First-principles data

ZrPtCuAl intermetallic (F-43m, no. 216) by PET-OMAD-S (machine-learned potential) (remark: without LO-TO splitting) -> highest phonon wavenumber at q = 0 (without LO–TO splitting) 248 cm-1
strontium iridium silicide (SrIrSi) (P4/nmm, no. 129) by GGA-PBEsol (remark: without LO-TO splitting) -> highest phonon wavenumber at q = 0 (without LO–TO splitting) 377 cm-1